DFT results

| Formula | Case | Functional | Remark | Result |
|---|---|---|---|---|
| p(2×2)-O/Ir(111) (0.25 ML, fcc hollow) | C atom (bonded to H, 2 C and Mg; one of 5 alike) of intact adsorbed MgCp2, surface coverage 0.98 nm⁻² | PBEsol ΔSCF on r2SCAN+rVV10 geometries | its lab check passed, but had no case like this; partly dissociated, with a bond stretched by over 18% | C 1s core-electron binding energy (CEBE) from EF on a scale anchored to one measured line 283.93 eV |
| amorphous In-Zn-O with In:Zn = 1:1 | Zn atom (bonded to 3 O; to 4 O without the defect; 3.11 Å from the defect) at interstitial H (charge -1; as a hydroxyl; nearest metals In at 2.6 Å, In at 2.7 Å, In at 2.7 Å, Zn at 2.9 Å and Zn at 3.1 Å) | HSE06 on r2SCAN geometries | such values missed their lab check; a learned potential made the glass; metals trap two of the electrons, and in HSE06 such forms are almost never as stable as charge +1; includes a lasting rearrangement of the glass | zinc-67 quadrupolar coupling C_Q 21.2 MHz |